{"formula": "AgMnS2", "sg": "I-42d", "xc": "r²SCAN", "bulk modulus [GPa]": 64}
{"formula": "Ca2Mg7NiTe9", "sg": "R3m", "xc": "r2SCAN+rVV10", "bulk modulus [GPa]": 52}
{"formula": "Ir7Cu", "sg": "Fm-3m", "xc": "r²SCAN", "bulk modulus [GPa]": 346}
{"formula": "Ba7CuFe8As16O44", "sg": "Amm2", "xc": "r2SCAN+U", "bulk modulus [GPa]": 65}
{"formula": "perovskite KMgF3", "lab value": "bulk modulus 75.11 GPa (cubic perovskite, 293 K, adiabatic, from single-crystal elastic constants, ultrasonic pulse)", "xc": "r²SCAN", "bulk modulus [GPa]": 78}
{"formula": "LuScO3", "sg": "R-3", "xc": "r²SCAN", "bulk modulus [GPa]": 176}
{"formula": "LiIn2AlSb2Te2", "sg": "P-42_1m", "xc": "r2SCAN+rVV10", "bulk modulus [GPa]": 37}
{"formula": "Cu6SnO8", "sg": "Fm-3m", "xc": "r2SCAN+U+rVV10", "bulk modulus [GPa]": 152}
{"formula": "Sr3Ga3Ge2NbO14", "sg": "P321", "xc": "PBEsol", "bulk modulus [GPa]": 97}
{"formula": "Li3CuCl4", "sg": "Pmn2_1", "xc": "r²SCAN", "bulk modulus [GPa]": 31}
{"formula": "Zn2Be8PoTe9", "sg": "Cm", "xc": "r2SCAN+rVV10", "bulk modulus [GPa]": 58}
{"formula": "MgWN2", "sg": "R3m", "xc": "r2SCAN+rVV10", "bulk modulus [GPa]": 279}
{"formula": "Rb3TaTe4", "sg": "Pnma", "xc": "r2SCAN+rVV10", "bulk modulus [GPa]": 15}
{"formula": "Ba2NbVRe2O14", "sg": "R3", "xc": "r²SCAN", "bulk modulus [GPa]": 65}
{"formula": "TiRu3O8", "sg": "Immm", "xc": "r²SCAN", "bulk modulus [GPa]": 255}
{"formula": "NaZnGa3GeTe4", "sg": "P2_13", "xc": "r2SCAN+rVV10", "bulk modulus [GPa]": 41}